First-principles data

At the r2SCAN with HSE06 band edges level, a vacancy on the yttrium sublattice (V_Y) in perovskite YGaO₃ (Pnma, #62) (in the growth regime where the defect forms most readily) shows a formation energy (charge +3, Fermi level at VBM) of 2.66 eV, a formation energy (charge +1, Fermi level at VBM) of 3.68 eV, a formation energy (charge 0, Fermi level at VBM) of 5.80 eV, a formation energy (charge -1, Fermi level at VBM) of 7.31 eV, a formation energy (charge -2, Fermi level at VBM) of 8.47 eV and a formation energy (charge -3, Fermi level at VBM) of 10.57 eV.
At the r2SCAN+rVV10 with HSE06 band edges level, strontium-site lithium (Li_Sr) in B1 strontium telluride (in the growth regime where the defect forms most readily) (remark: further charges may be stable) shows a formation energy (charge +1, Fermi level at VBM) of 1.75 eV, a formation energy (charge 0, Fermi level at VBM) of 1.30 eV and a formation energy (charge -1, Fermi level at VBM) of 1.61 eV.